{"compound": "AsIn6N5", "space_group": "P31m, #157", "method": "DFT (PBEsol)", "stiffness matrix element C44 [GPa]": 39.09, "ν_H": 0.326, "empirically estimated Vickers hardness [GPa]": 6.836, "longitudinal wave velocity of the polycrystalline aggregate [km s⁻¹]": 5.097, "v_t (polycrystal) [km s⁻¹]": 2.590, "Debye temperature from elastic wave velocities [K]": 335.5}
{"compound": "KRbS4Sc2", "space_group": "P-6m2, #187", "method": "PET-MAD-S 1.6+D3(BJ) (machine-learned potential)", "stiffness matrix element C44 [GPa]": 33.81, "ν_H": 0.228, "longitudinal wave velocity of the polycrystalline aggregate [km s⁻¹]": 5.743, "v_t (polycrystal) [km s⁻¹]": 3.408, "Debye temperature from elastic wave velocities [K]": 394.0}
{"compound": "Ba2CdGa7", "space_group": "P-4m2, #115", "method": "PET-OMat-S (machine-learned potential)", "stiffness matrix element C44 [GPa]": 29.94, "ν_H": 0.248, "longitudinal wave velocity of the polycrystalline aggregate [km s⁻¹]": 3.583, "v_t (polycrystal) [km s⁻¹]": 2.074, "Debye temperature from elastic wave velocities [K]": 237.5}
{"compound": "Hf3Pd2In3", "space_group": "P-62m", "method": "PET-MAD-S 1.6 (machine-learned potential)", "stiffness matrix element C44 [GPa]": 78.99, "ν_H": 0.285, "longitudinal wave velocity of the polycrystalline aggregate [km s⁻¹]": 4.091, "v_t (polycrystal) [km s⁻¹]": 2.245, "Debye temperature from elastic wave velocities [K]": 275.1}
{"compound": "GeIn4Ti5", "space_group": "P4/mmm, #123", "method": "MACE-MPA-0 (machine-learned potential)", "stiffness matrix element C44 [GPa]": 75.72, "ν_H": 0.300, "longitudinal wave velocity of the polycrystalline aggregate [km s⁻¹]": 4.893, "v_t (polycrystal) [km s⁻¹]": 2.617, "Debye temperature from elastic wave velocities [K]": 329.7}
{"compound": "Cd2Mg5S4Se3", "space_group": "R3m, #160", "method": "PET-MAD-S 1.6+D3(BJ) (machine-learned potential)", "stiffness matrix element C44 [GPa]": 15.26, "ν_H": 0.358, "longitudinal wave velocity of the polycrystalline aggregate [km s⁻¹]": 4.759, "v_t (polycrystal) [km s⁻¹]": 2.236, "Debye temperature from elastic wave velocities [K]": 257.8}
{"compound": "Au2Ga2LaMg2", "space_group": "R-3m, #166", "method": "PET-MAD-S 1.6 (machine-learned potential)", "stiffness matrix element C44 [GPa]": 38.05, "ν_H": 0.288, "longitudinal wave velocity of the polycrystalline aggregate [km s⁻¹]": 4.070, "v_t (polycrystal) [km s⁻¹]": 2.221, "Debye temperature from elastic wave velocities [K]": 266.5}
{"compound": "Cu4Ni3Rh", "space_group": "I4/mmm, #139", "method": "MACE-MPA-0 (machine-learned potential)", "stiffness matrix element C44 [GPa]": 100.9, "ν_H": 0.326, "longitudinal wave velocity of the polycrystalline aggregate [km s⁻¹]": 5.101, "v_t (polycrystal) [km s⁻¹]": 2.594, "Debye temperature from elastic wave velocities [K]": 378.5}
{"compound": "Ru3Rh2Co7", "space_group": "P3m1", "method": "PET-OMat-S (machine-learned potential)", "stiffness matrix element C44 [GPa]": 96.93, "ν_H": 0.252, "longitudinal wave velocity of the polycrystalline aggregate [km s⁻¹]": 5.723, "v_t (polycrystal) [km s⁻¹]": 3.295, "Debye temperature from elastic wave velocities [K]": 472.0}
{"compound": "Ga5PSb4", "space_group": "I-4, #82", "system": "under an applied pressure of 3 GPa", "method": "PET-OMAD-S (machine-learned potential)", "stiffness matrix element C44 [GPa]": 41.56, "ν_H": 0.303, "longitudinal wave velocity of the polycrystalline aggregate [km s⁻¹]": 4.354, "v_t (polycrystal) [km s⁻¹]": 2.316, "Debye temperature from elastic wave velocities [K]": 262.7}
{"compound": "Cd4S4SeZn", "space_group": "R3m, #160", "method": "Stillinger-Weber (force field)", "stiffness matrix element C44 [GPa]": 37.01, "ν_H": 0.240, "longitudinal wave velocity of the polycrystalline aggregate [km s⁻¹]": 4.894, "v_t (polycrystal) [km s⁻¹]": 2.862, "Debye temperature from elastic wave velocities [K]": 325.7}
{"compound": "B2Ni3Y", "space_group": "P6/mmm, #191", "system": "at the lattice parameters of YRh3B2", "method": "SevenNet-0 (machine-learned potential)", "stiffness matrix element C44 [GPa]": 54.66, "ν_H": 0.282, "longitudinal wave velocity of the polycrystalline aggregate [km s⁻¹]": 5.223, "v_t (polycrystal) [km s⁻¹]": 2.879, "Debye temperature from elastic wave velocities [K]": 402.1}
{"compound": "Hf3N6NbTa2", "space_group": "P3m1, #156", "method": "SevenNet-l3i5 (machine-learned potential)", "stiffness matrix element C44 [GPa]": 120.8, "ν_H": 0.303, "longitudinal wave velocity of the polycrystalline aggregate [km s⁻¹]": 5.922, "v_t (polycrystal) [km s⁻¹]": 3.145, "Debye temperature from elastic wave velocities [K]": 466.4}
{"compound": "As2Ga4NSb", "space_group": "R3m, #160", "method": "PET-OMat-S (machine-learned potential)", "stiffness matrix element C44 [GPa]": 27.97, "ν_H": 0.343, "longitudinal wave velocity of the polycrystalline aggregate [km s⁻¹]": 4.060, "v_t (polycrystal) [km s⁻¹]": 1.985, "Debye temperature from elastic wave velocities [K]": 236.5}
{"compound": "Cd3SeTe3Zn", "space_group": "R3m, #160", "method": "PET-OMAD-S (machine-learned potential)", "stiffness matrix element C44 [GPa]": 13.37, "ν_H": 0.346, "longitudinal wave velocity of the polycrystalline aggregate [km s⁻¹]": 3.302, "v_t (polycrystal) [km s⁻¹]": 1.602, "Debye temperature from elastic wave velocities [K]": 170.3}
{"compound": "MoRuSi", "space_group": "P-6m2, #187", "method": "MACE-MPA-0 (machine-learned potential)", "stiffness matrix element C44 [GPa]": 50.45, "ν_H": 0.395, "longitudinal wave velocity of the polycrystalline aggregate [km s⁻¹]": 6.910, "v_t (polycrystal) [km s⁻¹]": 2.884, "Debye temperature from elastic wave velocities [K]": 403.5}
{"compound": "Co4PdPt3", "space_group": "P-6m2, #187", "method": "MACE-MPA-0 (machine-learned potential)", "stiffness matrix element C44 [GPa]": 75.24, "ν_H": 0.315, "longitudinal wave velocity of the polycrystalline aggregate [km s⁻¹]": 4.835, "v_t (polycrystal) [km s⁻¹]": 2.514, "Debye temperature from elastic wave velocities [K]": 350.5}
{"compound": "Co7Mo3TaW2", "space_group": "R3m, #160", "method": "PET-OMat-S (machine-learned potential)", "stiffness matrix element C44 [GPa]": 89.50, "ν_H": 0.296, "longitudinal wave velocity of the polycrystalline aggregate [km s⁻¹]": 5.505, "v_t (polycrystal) [km s⁻¹]": 2.961, "Debye temperature from elastic wave velocities [K]": 419.7}
{"compound": "FeVW", "space_group": "P4/nmm, #129", "method": "MACE-MPA-0 (machine-learned potential)", "stiffness matrix element C44 [GPa]": 99.72, "ν_H": 0.323, "longitudinal wave velocity of the polycrystalline aggregate [km s⁻¹]": 5.707, "v_t (polycrystal) [km s⁻¹]": 2.921, "Debye temperature from elastic wave velocities [K]": 406.2}
{"compound": "GeHf2O8Si", "space_group": "I-4, #82", "method": "SevenNet-0 (machine-learned potential)", "stiffness matrix element C44 [GPa]": 75.37, "ν_H": 0.323, "longitudinal wave velocity of the polycrystalline aggregate [km s⁻¹]": 6.613, "v_t (polycrystal) [km s⁻¹]": 3.385, "Debye temperature from elastic wave velocities [K]": 520.8}
{"compound": "CoPd2Ni9", "space_group": "P4/mmm", "method": "MACE-MPA-0 (machine-learned potential)", "stiffness matrix element C44 [GPa]": 125.7, "ν_H": 0.301, "longitudinal wave velocity of the polycrystalline aggregate [km s⁻¹]": 5.889, "v_t (polycrystal) [km s⁻¹]": 3.141, "Debye temperature from elastic wave velocities [K]": 459.5}
{"compound": "CuPtSn6", "space_group": "R-3, #148", "method": "PET-OMAD-S (machine-learned potential)", "stiffness matrix element C44 [GPa]": 20.79, "ν_H": 0.387, "longitudinal wave velocity of the polycrystalline aggregate [km s⁻¹]": 3.214, "v_t (polycrystal) [km s⁻¹]": 1.381, "Debye temperature from elastic wave velocities [K]": 162.4}
{"compound": "fcc Cu", "method": "DFT (r2SCAN)", "stiffness matrix element C44 [GPa]": 91.83, "ν_H": 0.343, "longitudinal wave velocity of the polycrystalline aggregate [km s⁻¹]": 5.104, "v_t (polycrystal) [km s⁻¹]": 2.495, "Debye temperature from elastic wave velocities [K]": 370.1, "experiment": "C44 75 GPa (from elastic measurements), Poisson's ratio 0.34 (fcc, 298 K), longitudinal speed of sound 5010 m/s, or 5.01 km/s (298 K, rolled), transverse speed of sound 2.27 km/s (approximate), Debye temperature 315 K (3-layer polytype, calorimetric, Debye curve matched to heat capacity at half of 3R)"}
{"compound": "Mo13TaW2", "space_group": "P4/mmm, #123", "method": "PET-MAD-S 1.6 (machine-learned potential)", "stiffness matrix element C44 [GPa]": 96.05, "ν_H": 0.272, "longitudinal wave velocity of the polycrystalline aggregate [km s⁻¹]": 5.192, "v_t (polycrystal) [km s⁻¹]": 2.907, "Debye temperature from elastic wave velocities [K]": 382.8}